Calculated properties

LaCoSb2(100) surface (P4/nmm, No. 129), 6.5 Å film | HISS (remark: doubtful) | density of states within about 0.2 eV of the Fermi level: 0.225 states/eV per atom | spin polarisation near the Fermi level: -0.92 %
MnB(001) surface (Cmcm, No. 63), 8.8 Å film | HSEsol | density of states within about 0.2 eV of the Fermi level: 0.228 states/eV per atom | spin polarisation near the Fermi level: -4.79 % | largest spin moment on one atom: 3.464 μB
PtZnIn, (110) film, about 11 Å thick, with Ga for the outermost In | MS0 (remark: doubtful) | density of states within about 0.2 eV of the Fermi level: 0.444 states/eV per atom
HfCoNiIn(110) surface (F-43m, No. 216), 8.7 Å film | DFT (PBEsol) | density of states within about 0.2 eV of the Fermi level: 0.819 states/eV per atom | largest spin moment on one atom: 0.000 μB